Calculated properties

compound	space group	case	theory	remark	result
ZnTe	F-43m	in tension along [110], other stresses relaxed	RPBE	-	σ$_{true}$ (tension, ε = 30%) 5.83 GPa
cubic ScN	Fm-3m	tensile axis ∥ [111], all other σ$_{ij}$ = 0	RPBE	past the first instability in r2SCAN	σ$_{true}$ (tension, ε = 25%) 70.8 GPa; σ$_{true}$ (tension, ε = 27.5%) 73.7 GPa; σ$_{true}$ (tension, ε = 30%) 76.1 GPa; σ$_{true}$ (tension, ε = 32.5%) 77.1 GPa; σ$_{true}$ (tension, ε = 35%) 78.4 GPa; σ$_{true}$ (tension, ε = 37.5%) 78.5 GPa
Cu	Fm-3m	ordered alloy with Bi on 1 of 16 Cu sites, neutral Im-3m Cu$_{15}$Bi cell, [110] uniaxial tensile loading, all other stresses relaxed to zero	RPBE	-	σ$_{true}$ (tension, ε = 1%) 0.82 GPa; σ$_{true}$ (tension, ε = 2.5%) 1.79 GPa; σ$_{true}$ (tension, ε = 5%) 2.72 GPa; σ$_{true}$ (tension, ε = 6.2%) 2.90 GPa; σ$_{true}$ (tension, ε = 7.5%) 2.93 GPa; σ$_{true}$ (tension, ε = 8.1%) 2.90 GPa
RuSi	Pm-3m	in tension along [210], other stresses relaxed	r²SCAN	-	σ$_{true}$ (tension, ε = 1%) 2.86 GPa; σ$_{true}$ (tension, ε = 2.5%) 7.30 GPa; σ$_{true}$ (tension, ε = 5%) 14.2 GPa
tetragonal TiO$_2$	I4$_1$/amd	anatase structure, uniaxial tension along [110], all other stress components relaxed	GGA-PBEsol	-	σ$_{true}$ (tension, ε = 1%) 1.69 GPa; σ$_{true}$ (tension, ε = 2.5%) 4.29 GPa; σ$_{true}$ (tension, ε = 5%) 8.70 GPa
cubic FeAl	Pm-3m	tensile axis ∥ [100], all other σ$_{ij}$ = 0	r²SCAN	a lower, probably false magnetic state was set aside; run without spin, though a magnetic state lies lower at the highest stress; past the first instability in r2SCAN	σ$_{true}$ (tension, ε = 7.5%) 12.4 GPa; σ$_{true}$ (tension, ε = 10%) 15.6 GPa; σ$_{true}$ (tension, ε = 12.5%) 18.5 GPa; σ$_{true}$ (tension, ε = 15%) 21.0 GPa; σ$_{true}$ (tension, ε = 17.5%) 23.2 GPa; σ$_{true}$ (tension, ε = 20%) 22.3 GPa
Ru	P6$_3$/mmc	ordered alloy with S on 1 of 16 Ru sites, neutral Ru15S cell of symmetry Pm, in tension along [0001], other stresses relaxed	r²SCAN	the cell distorts with no load, and only one orientation of that was followed	σ$_{true}$ (tension, ε = 1%) 4.34 GPa; σ$_{true}$ (tension, ε = 2.5%) 10.6 GPa; σ$_{true}$ (tension, ε = 5%) 19.7 GPa; σ$_{true}$ (tension, ε = 7.5%) 26.7 GPa; σ$_{true}$ (tension, ε = 8.8%) 28.8 GPa; σ$_{true}$ (tension, ε = 9.4%) 29.3 GPa
cubic AlAs	F-43m	tensile axis ∥ [211], all other σ$_{ij}$ = 0	RPBE	-	σ$_{true}$ (tension, ε = 15%) 12.0 GPa; σ$_{true}$ (tension, ε = 17.5%) 12.7 GPa; σ$_{true}$ (tension, ε = 18.8%) 12.7 GPa; σ$_{true}$ (tension, ε = 20%) 12.7 GPa; σ$_{true}$ (tension, ε = 21.2%) 12.3 GPa; σ$_{true}$ (tension, ε = 22.5%) 11.7 GPa
cubic CdTe	F-43m	tensile axis ∥ [211], all other σ$_{ij}$ = 0	r²SCAN	-	σ$_{true}$ (tension, ε = 1%) 0.40 GPa; σ$_{true}$ (tension, ε = 2.5%) 1.00 GPa; σ$_{true}$ (tension, ε = 5%) 2.04 GPa; σ$_{true}$ (tension, ε = 7.5%) 3.06 GPa; σ$_{true}$ (tension, ε = 10%) 4.03 GPa; σ$_{true}$ (tension, ε = 12.5%) 4.92 GPa
cubic ZnSe	F-43m	tensile axis ∥ [110], all other σ$_{ij}$ = 0	r²SCAN	-	σ$_{true}$ (tension, ε = 15%) 8.31 GPa; σ$_{true}$ (tension, ε = 17.5%) 8.95 GPa; σ$_{true}$ (tension, ε = 20%) 9.35 GPa; σ$_{true}$ (tension, ε = 22.5%) 9.61 GPa; σ$_{true}$ (tension, ε = 25%) 9.76 GPa; σ$_{true}$ (tension, ε = 27.5%) 9.80 GPa
cubic VN	Fm-3m	tensile axis ∥ [111], all other σ$_{ij}$ = 0	GGA-PBEsol	in r2SCAN the structure is unstable, or nearly so, even before it's strained	σ$_{true}$ (tension, ε = 30%) 85.4 GPa; σ$_{true}$ (tension, ε = 32.5%) 91.6 GPa; σ$_{true}$ (tension, ε = 35%) 97.4 GPa; σ$_{true}$ (tension, ε = 37.5%) 102.7 GPa; σ$_{true}$ (tension, ε = 40%) 107.2 GPa; σ$_{true}$ (tension, ε = 42.5%) 110.4 GPa
Mo	Im-3m	ordered alloy with Re on 1 of 16 Mo sites, charge-neutral Mo$_{15}$Re cell with Pm-3m symmetry, uniaxial tensile loading along [100], all other stress components relaxed to zero	GGA-PBEsol	-	σ$_{true}$ (tension, ε = 12.5%) 28.7 GPa; σ$_{true}$ (tension, ε = 13.8%) 27.6 GPa; σ$_{true}$ (tension, ε = 15%) 25.2 GPa